DFT results

formula, space group, case, functional, remark, result
TiBr3, -, sheet, DFT-r2SCAN, -, ionization energy 5.2 eV
LaNbO4, I4_1/a, +0.75% biaxial strain in the (001) plane, DFT-PBE, doubtful, mean electron mass 3.38 m_e
SnMoSSe3, P3m1, -, DFT-HSE06, -, theoretical band gap 0.0 eV
dolomite-type SrB2SnO6, -, "+3% biaxial strain in the (0001) plane, other dimensions held", DFT-PBE, without LO-TO splitting, top optical phonon 1140 cm-1